Computed values

When an In atom (with a share of the trapped electrons; neighbours O at 2.12, 2.13 and 2.13 Å; nearest metal Zn at 2.58 Å; 3.79 Å from the defect) at an O vacancy holding one H (charge -1; as H on metal; the missing O was bonded to 1 Ga and 2 Zn; nearest metals Zn at 1.8 Å, Zn at 2.5 Å, Ga at 2.7 Å, Zn at 3.4 Å and Ga at 3.8 Å) in amorphous InGaZnO4 of low density (5.53 g/cm³) is calculated with LAK ΔSCF on r²SCAN geometries (remark: not checked against measurements; a learned potential made the glass; metals trap two of the electrons, and in HSE06 such forms are almost never as stable as charge +1; without the cell's charged background, about 0.2 eV higher per unit of positive charge), the In 3d core-level shift (CLS) from the mean In binding energy in the pristine film is -0.55 eV.
We ran ωB97M-V//ωB97X-D3(BJ) on gaseous AlCl(OSiH3) (name: chloro(siloxo)aluminium) and found that its Al 3s character of the orbital vacated on vertical ionization is 50 %, its Al 3p character of the orbital vacated on vertical ionization is 21 %, its Cl 3p character of the orbital vacated on vertical ionization is 14 %, its O 2p character of the orbital vacated on vertical ionization is 5 %, its fraction of the vertically ionized orbital outside the occupied free-atom shells is 7 % and its root-mean-square orbital radius r_rms of the electron removed by vertical ionization is 1.8 Å.
When gaseous AuF2⁺ (cation of: gold difluoride) is calculated with ωB97M-V//ωB97X-D3(BJ), the multiplicity of the electronic ground state is 3.
We ran r²SCAN+rVV10 on rutile TiO2 with 1 Be for Ti and 2 F for O in 8 formula units (lowest arrangement found, stress-free, space group Cm) (remark: not checked against measurements) and found that its ECN of Be is 3, its maximum beryllium offset with respect to its site in the ideal structure is 0.95 Å, its maximum oxygen offset with respect to its site in the ideal structure is 0.08 Å and its maximum fluorine offset with respect to its site in the ideal structure is 0.14 Å.
We ran harmonic transition-state theory on rev-vdW-DF2 on CH4* → CH3* + H* on Co/Si-terminated CoSi2(110) (remark: this method missed its lab check on barriers) and found that its log10 of the forward rate constant in s⁻¹ at 200 °C is 1.2, its log10 of the forward rate constant in s⁻¹ at 300 °C is 2.8, its log10 of the forward rate constant in s⁻¹ at 400 °C is 3.9, its base-10 logarithm of the per-site reverse rate constant in s⁻¹ at 300 °C and unit coverages is 5.6 and its common logarithm of the reaction probability per molecule striking the surface from the gas at 300 °C is -8.6.
When Mg_Ga in monoclinic Ga2O3 (charge 0, spin 1/2, on the Ga site with 6 O at a mean 2.00 Å, about C1 symmetry, nucleus: O with 3 Ga at 1.84 to 1.96 Å, 3.05 Å from the atom with the most spin) is calculated with r²SCAN on HSE06 geometries (remark: in a test radical the isotropic part was over 25% off the all-electron value), the isotropic hyperfine interaction with the oxygen-17 nucleus is -6.27 MHz and the anisotropic part b of the ¹⁷O hyperfine interaction (A∥ = a_iso + 2b) is -6.38 MHz.
When amorphous solid Ir65B35 (generated by melt quenching) is calculated with r²SCAN on PBEsol geometries (remark: a learned potential made the glass), the N(EF) is 0.59 states/(eV atom).
When the gas-phase abstraction Ir(acac)(CO)2 + OH → Ir(CH3C(O)CHC(CH2)O)(CO)2 + H2O (acac: acetylacetonate) is calculated with transition-state theory with Eckart tunneling on PW6B95-D3(BJ)//ωB97X-D3(BJ) (remark: not checked against measurements), the log10 k at 100 °C (high-pressure limit, k in cm³ molecule⁻¹ s⁻¹) is -11.9, the log10 k at 200 °C (high-pressure limit, k in cm³ molecule⁻¹ s⁻¹) is -12.0, the log10 k at 300 °C (high-pressure limit, k in cm³ molecule⁻¹ s⁻¹) is -12.1 and the log10 k at 400 °C (high-pressure limit, k in cm³ molecule⁻¹ s⁻¹) is -12.1.
When SiGe (F-43m) with Bi on 1.56% of the Ge sites (3.7×10²⁰ cm⁻³) (ordered alloy, periodic array of neutral dopants, at the undoped r2SCAN lattice, no spin-orbit coupling) is calculated with LAK on r²SCAN geometries (remark: the same calculation in HSE06 missed its lab check), the computed band gap change of the undoped host at the same electron concentration in a jellium background is -0.001 eV, the optical effective mass of the undoped host with the same number of electrons added in a jellium background is 0.338 m_0 and the unscreened plasma frequency of the undoped host with the same number of electrons in a jellium background is 1.22 eV.
We ran HSE06 hybrid DFT on the Sn_Hf–Vac_O complex in baddeleyite-type HfO2 (minimum-energy configuration at every charge state) (remark: not checked against measurements) and found that its ΔEf (q = 0) at a hydrostatic volume change ΔV/V0 = -1.5% is -27 meV, its ΔEf (q = 0) at a hydrostatic volume change ΔV/V0 = +1.5% is -20 meV, its change in defect formation energy at +2% biaxial strain in the (001) plane for charge state 0 is -102 meV, its change in defect formation energy at -1% strain under uniaxial stress along [100], charge state 0 is -37 meV and its change in defect formation energy at +1% strain under uniaxial stress along [100], charge state 0 is 28 meV.
We ran RPBE ΔSCF on r²SCAN+rVV10 geometries on a Cl atom (bonded to Nb) of intact adsorbed NbCl5 on Rh(111) (clean surface) (1.01 nm⁻² coverage) (remark: its lab check passed, but had no case like this; at best metastable, as a reacted form is lower; a charge-transfer final state, so the main line may lie higher) and found that its binding energy Eb of the chlorine 2p3/2 level with respect to the Fermi energy after calibration to one experimental line is 197.55 eV.
When gaseous InMe(NH2)⁻ (anion of: amido(methyl)indium) is calculated with ωB97M-V//ωB97X-D3(BJ) (remark: a structure keeps a stray imaginary mode), the multiplicity of the electronic ground state is 1.
When aqueous SiH2-SiH2 in the ring SiH2(SiH2)4 (pre-attack state, target bond denoted by the dash) is calculated with B3LYP-D4/C-PCM, the Si–Si distance to the leaving group is 2.362 Å.
We ran LC-ωPBE-D3(BJ)/SMD//B3LYP-D4 on water-induced Si–O bond scission in aqueous Si(OSiH3)2F-OSiH3 (a molecular model of SiO2) (3 additional explicit water molecules, pure water, associative mechanism) (remark: this method missed its lab check) and found that its TS4 Gibbs energy ΔG referenced to the separate reactants at 25 °C (Si–O bond rupture) is 54.1 kJ/mol and its Gibbs energy ΔG of the post-reactive complex relative to the reactants at infinite separation (25 °C) is 26.7 kJ/mol.
When thermal ALD of PtSi on Si-terminated PtSi(011) (axes b < a < c) from Pt(CH3)3Cp, then SiH2Cl2 (doses: 10 Pa for 2 s then 100 Pa for 10 s, with 5 s purges) is calculated with a mean-field microkinetic model on optB88-vdW//rev-vdW-DF2 (worse than guessing on published processes) (remark: this model missed its lab check; the model has no sink for the precursor's carbon, so any that stays limits growth; some by-products' volatility is assumed; no growth of PtSi, with solid SiC favoured; that may be false, as this functional puts deposition too far uphill), the net growth per cycle (GPC) of Pt at 100 °C is 0.00 atoms/nm² and the net growth per cycle (GPC) of Si at 100 °C is 0.00 atoms/nm².
We ran ωB97M-V/SMD//B3LYP-D4 with 12 explicit outer waters plus a DLPNO-CCSD(T) correction found without them on the conversion of [MoO2(C2H3O2)(OH)(H2O)2] to [MoO2(C2H3O2)(C2H4O2)(OH)(H2O)] in water with uptake of C2H4O2 and release of H2O (ligand, in any protonation state: acetate) (remark: not checked against measurements, and ωB97M-V/SMD's mean absolute error on binding constants is 1.8 log units) and found that its log Keq at 25 °C is -1.0.
We ran r2SCAN meta-GGA on a Zn atom (bonded to 4 O; 2.78 Å from the defect) at interstitial H (charge -1; as a hydroxyl; nearest metals Ga at 2.3 Å, In at 2.4 Å, Zn at 2.7 Å, In at 2.7 Å and Zn at 2.8 Å) in amorphous InGaZnO_x (In/Ga/Zn molar ratio 2/1/2) (remark: not checked against measurements; a learned potential made the glass; it may ionize in a larger cell; metals trap two of the electrons, and in HSE06 such forms are almost never as stable as charge +1; without the cell's charged background, about 0.2 eV higher per unit of positive charge; with the core hole its sign may differ) and found that its Zn 1s XPS binding energy shift (initial-state approximation) referenced to the mean of all Zn sites in the defect-free film is -0.36 eV and its initial-state Zn 1s core-level binding energy shift relative to the same atom in the defect-free structure is -0.03 eV.
We ran r²SCAN on HSE06 geometries on Vac_Al in alpha-Al2O3 (charge -2, spin 1/2, about C1 symmetry, nucleus: Al with 6 O at 1.91 to 1.93 Å, part of the defect, 3.76 Å from the atom with the most spin) and found that its ²⁷Al CQ is 3.52 MHz and its local spin population from Voronoi analysis is 0.000 electrons.
We ran r2SCAN meta-GGA on interstitial H (charge 0; with a neutral H atom or a hole on O) in In-Zn-O in the amorphous phase (In:Zn at. ratio 1:2) (remark: not checked against measurements; a learned potential made the glass; such forms are almost never the stable ones; some sites aren't minima in HSE06; most sites ionize in HSE06) and found that its standard deviation of the full EPR spectrum due to In, Ga and H hyperfine coupling, averaged over 12 sites is 17.9 mT, its total In, Ga and H hyperfine broadening of the ESR signal (1σ), lowest of 12 sites is 10.3 mT, its square root of the second central moment of the full In, Ga and H EPR hyperfine pattern, maximum over 12 sites is 26.1 mT and its 1σ spread over 12 sites in the rms width of the full EPR spectrum due to In, Ga and H hyperfine splittings is 5.2 mT.
We ran HSE06 ΔSCF on a Si atom (bonded to 1 F at 1.64 Å and 3 Si at 2.32 to 2.37 Å; bonded to the added F; 1.0 Å into the Si from the interface) at a Si dangling bond (backed by three Si, a centre of the Pb family) with added F (charge 0; 0.9 Å into the Si from the interface) in a stack of Si4O5N2-covered Si(001) (remark: atoms' shifts narrowly missed their lab check; one small model of the interface; the frozen core made Si's shifts 12% too large in test molecules) and found that its change in the same atom's Si 2p binding energy on introducing the defect is 1.10 eV.
We ran HISS on vacant O site in amorphous In–Ga oxide (In:Ga = 1:2) (180-atom model no. 7) (remark: a learned potential made the glass; not checked against measurements) and found that its Em (long-range, from the deepest site), q = +2 is 2.54 eV.
We ran DFT-LDA on SrZrO3 with the perovskite structure (Pnma, relaxed to zero stress, pseudocubic a ≤ b ≤ c, monodomain, T = 0 K, strain held fixed) and found that its minimum principal static relative permittivity is 30.3, its second-largest principal static dielectric constant is 32.8 and its maximum principal static relative permittivity is 35.4.
We ran a collision-limit estimate on r²SCAN-D4//PBE0-D3(BJ) on the gas-phase reaction AsCl2(SH) → AsCl2 + SH (remark: not checked against measurements) and found that its log10 of the upper limit to the high-pressure-limit rate constant (s⁻¹) at 200 °C is -9.2, its log10 of the upper limit to the high-pressure-limit rate constant (s⁻¹) at 300 °C is -4.6 and its log10 of the upper limit to the high-pressure-limit rate constant (s⁻¹) at 400 °C is -1.4.
When Na migration by the vacancy mechanism in TiN [Fm-3m] (on Ti's site, paired with a vacancy of Ti, rich limits set by the pure elements or spontaneous vacancies, ignoring other compounds) is calculated with optB86b-vdW on r²SCAN geometries (remark: the same calculation in r2SCAN missed its lab check; diffusion in real samples may be far faster), the activation energy for diffusion including vacancy formation in the titanium-rich limit is 6.34 eV and the activation energy for diffusion including vacancy formation in the nitrogen-rich limit is 3.83 eV.